First-principles data

When a (331)-oriented antifluorite distrontium silicide surface is calculated with r2SCAN, the specific surface energy is 0.58 J m-2.

We ran r²SCAN+rVV10 on a (111)-oriented LiCdBi surface [No. 62] and found that its specific surface energy is 0.50 J m-2.

We ran r2SCAN on a (010) slab of MgAl2O4 (magnesium aluminate) [No. 65] and found that its specific surface energy is 0.86 J m-2. Experiment gives MgAl2O4 (spinel, Fd-3m) a mean surface energy of 1.8 J/m² (surface enthalpy, average over faces, derived indirectly, oxide melt solution calorimetry).

We ran r²SCAN+rVV10 on a (111)-oriented Cs10Rb2TiPb5Sn3S4 surface [No. 11] (remark: perhaps lowered by a distortion) and found that its specific surface energy is 0.23 J m-2.

We ran r2SCAN on a (112)-oriented MgAu surface [No. 141] and found that its specific surface energy is 0.95 J m-2.

When the (100) surface of Ba2Co3O6(O2) [I-42m] is calculated with r2SCAN, the specific surface energy is 0.64 J m-2.

We ran r2SCAN on a (331)-oriented full-Heusler Co2MnSb surface and found that its specific surface energy is 1.83 J m-2.

When a (001)-oriented ThCr2Si2-type LaNi2As2 surface (spin-paired calculation) is calculated with r2SCAN, the specific surface energy is 1.05 J m-2.

We ran r2SCAN on a (0001) slab of CaFe2O4 (calcium ferrite) [No. 166] and found that its specific surface energy is 0.63 J m-2.

When a (110)-oriented Fe2MnSn surface [No. 63] is calculated with r2SCAN, the specific surface energy is 1.16 J m-2.

When a (110)-oriented BaSrAg2Bi2 surface [No. 58] is calculated with r²SCAN+rVV10, the specific surface energy is 0.73 J m-2.

When a (121)-oriented PbZn2O4 surface [No. 74] is calculated with r2SCAN, the specific surface energy is 1.04 J m-2.

We ran r2SCAN on a (11-1)-oriented Rb6As2TeSe3S4 surface [No. 8] and found that its specific surface energy is 0.22 J m-2.

We ran r2SCAN on a (311)-oriented Cr3Co2SiC surface [No. 227] and found that its specific surface energy is 2.82 J m-2.

When a (10-14)-oriented Ca3Ni5 surface [No. 194] is calculated with r2SCAN, the specific surface energy is 1.07 J m-2.

When a (210) slab of NaPF6 (sodium hexafluorophosphate) [No. 225] is calculated with r2SCAN, the specific surface energy is 0.20 J m-2.

When the (100) surface of Fe3Zn [Fm-3m] is calculated with r2SCAN, the specific surface energy is 2.10 J m-2.

We ran r2SCAN on the (01-12) surface of Nb2Fe [P-3m1] and found that its specific surface energy is 2.30 J m-2.

When the (221) surface of NiP [Cmc21] (no spin) is calculated with r2SCAN, the specific surface energy is 1.13 J m-2.

We ran r2SCAN on the (211) surface of TaMn2Fe6 [I41/amd] and found that its specific surface energy is 2.44 J m-2.

When the (114) surface of Nb2Tc [I4/mmm] is calculated with r2SCAN, the specific surface energy is 2.96 J m-2.

We ran r²SCAN+rVV10 on a (100)-oriented NbVS6 surface [No. 6] (remark: may be polar) and found that its specific surface energy is 0.36 J m-2.

When a (110)-oriented Sn4TeS3 surface [No. 221] is calculated with r²SCAN+rVV10 (remark: perhaps lowered by a distortion), the specific surface energy is 0.23 J m-2.

When a (3-1-21)-oriented Cu2MoO4 surface [No. 148] is calculated with r²SCAN+U+rVV10, the specific surface energy is 0.55 J m-2.